SiH3N(CH3)2* on Si/Ti-terminated Ti5Si3(0001) | detailed balance with unit sticking on RPBE//rev-vdW-DF2 (remark: the same calculation in rev-vdW-DF2 missed its lab check on binding energies; the program warned about an electronic state) | log10 k_des (s⁻¹) at 200 °C: 0.5 | log10 k_des (s⁻¹) at 300 °C: 3.8 | log10 k_des (s⁻¹) at 400 °C: 6.0